Compound, Symmetry, Case, Method, Remark, ΔE_f [eV]
Zn6SSe2Te3, Cm, "S_Te^0 defect (site 2 of 3), 24-atom host supercell, chemical potentials taken from the elemental phases", PBEsol+D3, doubtful: it includes the strain energy of another functional's geometry, -0.6
Cu3SiTe4, I-42m, "V_Cu^0 defect (site 2 of 2), 32-atom host supercell, chemical potentials taken from the elemental phases", GGA-PBEsol, -, 0.5
WSTe, -, "neutral Te vacancy in a sheet, 48-atom cell, from the pure elements", PET-OMat-S (machine-learned potential), -, 1.7
calcium copper sulfide CaCu3S3, R-3, "V_S^0 defect, 28-atom host supercell, chemical potentials taken from the elemental phases", GGA-PBEsol, -, 1.9
Ca-Ag-In compound CaAg6In6, C2/m, "C_i^0 defect, 26-atom host supercell, chemical potentials taken from the elemental phases", SOGGA, doubtful: it includes the strain energy of another functional's geometry, 3.5
potassium silver fluoride KAgF4, I4/mcm, "V_Ag^0 defect, 24-atom host supercell, chemical potentials taken from the elemental phases", r²SCAN, -, 6.9
Sc2Ge2Te5, R3m, "V_Ge^0 defect (site 2 of 2), 36-atom host supercell, chemical potentials taken from the elemental phases", SevenNet-l3i5 (machine-learned potential), doubtful: it includes the strain energy of another functional's geometry, 0.1
Ti6InBi, Amm2, "neutral Ti vacancy (site 4 of 4), 32-atom cell, from the pure elements", PET-OMat-S (machine-learned potential), -, 1.3
strontium palladium aluminum silicide Sr2Pd3AlSi4, P-4m2, "Al_i^0 defect, 30-atom host supercell, chemical potentials taken from the elemental phases", optB88-vdW, doubtful: it includes the strain energy of another functional's geometry, 2.3
hafnium tin oxide HfSn3O8, Cm, "O_i^0 defect, 36-atom host supercell, chemical potentials taken from the elemental phases", SevenNet-0 (machine-learned potential), -, 1.5
Al2AsSb, P3m1, "V_Sb^0 defect (site 1 of 2), 32-atom host supercell, chemical potentials taken from the elemental phases", GGA-PBEsol, -, 3.1
barium gallium silicide Ba5GaSi2, I4/mcm, "V_Ba^0 defect (13-fold site), 32-atom host supercell, chemical potentials taken from the elemental phases", HSE, doubtful: it includes the strain energy of another functional's geometry, 1.5
magnesium zinc oxide MgZnO2, C222, "V_Zn^0 defect (site 1 of 2), 24-atom host supercell, chemical potentials taken from the elemental phases", GGA-PBEsol, -, 6.0
RuRh2Ga3, P-3m1, "neutral Ga vacancy (next to 7 Rh and 1 Ru), 36-atom cell, from the pure elements", r²SCAN, -, 2.2
Ta-Ru-Fe compound Ta2RuFe3, P63/mmc, "Ta_Ru^0 defect, 36-atom host supercell, chemical potentials taken from the elemental phases", r²SCAN, -, 0.3
In6N5As, Cm, "H_i^0 defect, 36-atom host supercell, chemical potentials taken from the elemental phases", MS0, doubtful: it includes the strain energy of another functional's geometry, 0.2
lanthanum palladium silicide La2Pd5Si2, P4/mmm, "V_La^0 defect (12-fold site), 36-atom host supercell, chemical potentials taken from the elemental phases", r²SCAN, -, 4.0
TiHf3S2Se6, C2/m, "Se_S^0 defect, 36-atom host supercell, chemical potentials taken from the elemental phases", HSE06+D3(BJ), doubtful: it includes the strain energy of another functional's geometry, 0.4
Na3AlF6, P21/c, "neutral Na vacancy (8-fold site), 40-atom cell, from the pure elements", r2SCAN+D3(BJ)-ATM, doubtful: it includes the strain energy of another functional's geometry, 7.3
Pb8S7Se, Cmmm, "Se_S^0 defect (site 3 of 3), 32-atom host supercell, chemical potentials taken from the elemental phases", PET-OMat-S (machine-learned potential), -, 0.0
Ag2SnBiTe4, P2/m, "neutral Ag-on-Sn antisite, 32-atom cell, from the pure elements", PET-MAD-S 1.6 (machine-learned potential), -, 0.8
indium aluminum antimonide In7AlSb8, Amm2, "Al_i^0 defect, 32-atom host supercell, chemical potentials taken from the elemental phases", LDA, doubtful: it includes the strain energy of another functional's geometry, 1.6
scandium hafnium nitride ScHfN2, R-3m, "V_Hf^0 defect, 28-atom host supercell, chemical potentials taken from the elemental phases", HSE, doubtful: it includes the strain energy of another functional's geometry, 3.1
Mg2CuTeO6, P1, "neutral Mg vacancy (6-fold site), 30-atom cell, from the pure elements", MACE-MPA-0 (machine-learned potential), doubtful, 7.1